DFT results

When an In atom (neighbours O at 2.10, 2.13, 2.16, 2.21, 2.23 and 2.36 Å; nearest metal Ga at 3.03 Å; 4.51 Å from the defect) at an O vacancy with one H 3.0 Å away (charge 0; as H on metal; the missing O was bonded to 2 Ga and 1 Zn; the metals nearest to the vacant site are Zn at 2.1 Å, In at 2.1 Å, In at 2.5 Å, Ga at 3.2 Å and Ga at 3.6 Å) in a-In–Ga–Zn–O with cation ratio In:Ga:Zn = 2:3:1 is calculated with LAK on r2SCAN geometries (remark: not checked against measurements; a learned potential made the glass; the isotropic part lacks core polarization; this form is never the stable one in HSE06), the isotropic hyperfine parameter a for In-115 is 74.6 MHz, the ¹¹⁵In hyperfine coupling tensor principal component (smallest in magnitude) is 72.9 MHz, the principal value of A(¹¹⁵In) with the second-largest magnitude is 73.5 MHz and the largest-magnitude principal value of the ¹¹⁵In hyperfine tensor is 77.5 MHz.
We ran r²SCAN on an In atom (neighbours O at 2.14, 2.16, 2.25 and 2.27 Å; nearest metal Ga at 3.06 Å; 2.02 Å from the defect) with the most spin in its sphere at an O vacancy with one H 3.7 Å away (charge 0; as H on metal; the missing O was bonded to 2 In and 1 Ga; the metals nearest to the vacant site are In at 2.0 Å, Zn at 2.2 Å, Zn at 2.6 Å, Zn at 2.7 Å and Ga at 2.9 Å) in amorphous InGaZnO4 (cooled at 270 K/ps) (remark: not checked against measurements; a learned potential made the glass; it may ionize in a larger cell; this method's Ga and In couplings were 30 to 70% too small in two measured radicals; the isotropic part lacks core polarization) and found that its isotropic hyperfine parameter a for In-115 is 5975 MHz, its ¹¹⁵In hyperfine coupling tensor principal component (smallest in magnitude) is 5907 MHz, its principal value of A(¹¹⁵In) with the second-largest magnitude is 5910 MHz and its largest-magnitude principal value of the ¹¹⁵In hyperfine tensor is 6109 MHz.